Computed values

According to DFT-r2SCAN, the (001) surface of Ba₄AgGe (barium silver germanide) (space group C2/c, no. 15) (t_film = 9.2 Å) has a nearest-neighbor distance averaged over all atoms of 3.308 Å, a distance between the top and bottom atomic planes of the slab of 7.976 Å and a min. internuclear distance of 3.202 Å.